{"compound": "GeSi7C8", "space_group": "P3m1", "method": "DFT (PBEsol)", "remark": "doubtful: it includes the strain energy of another functional's geometry", "formation energy from the elements [eV/atom]": -0.15}
{"compound": "Sn3S4Se2", "space_group": "P3m1", "method": "DFT-LDA", "formation energy from the elements [eV/atom]": -0.44}
{"compound": "GeSSe", "space_group": "C2", "method": "r2SCAN meta-GGA", "formation energy from the elements [eV/atom]": -0.18}
{"compound": "GaBP2", "space_group": "P-3m1", "method": "PET-OMat-S (machine-learned potential)", "remark": "doubtful: it includes the strain energy of another functional's geometry", "formation energy from the elements [eV/atom]": 0.27}
{"compound": "VTaO4", "space_group": "Cmmm", "system": "FM state", "method": "TPSS", "remark": "doubtful: it includes the strain energy of another functional's geometry", "formation energy from the elements [eV/atom]": -2.59}
{"compound": "VTaC2", "space_group": "P-6m2", "method": "DFT (PBE)", "formation energy from the elements [eV/atom]": -0.39}
{"compound": "GaSc2N3", "space_group": "C2/m", "method": "DFT-LDA", "remark": "doubtful: it includes the strain energy of another functional's geometry", "formation energy from the elements [eV/atom]": -1.65}
{"compound": "In2Cu3Ag3", "space_group": "Pm", "method": "DFT-LDA", "formation energy from the elements [eV/atom]": 0.01}